{"formula": "cubic CoSi₂", "sg": "Fm-3m, cubic", "case": "cleavage along a (111) plane doped with O at Si sites, fluorite-type structure, 2.05 O per nm² (1 per 4 primitive surface cells), charge-neutral cell, cleaved between atomic planes 1.53 Å apart, Si-terminated on both sides", "xc": "RPBE on rescaled r²SCAN geometries", "remark": "not checked against measurements; may be of another magnetic state", "change in the rigid work of separation per O atom (from the pure crystal's) [eV]": -1.44, "peak traction (in rigid separation, estimated at r2SCAN's peak opening) [GPa]": 21.3, "relative change in the peak traction (from the pure crystal's, estimated at r2SCAN's peak opening) [%]": -15.3}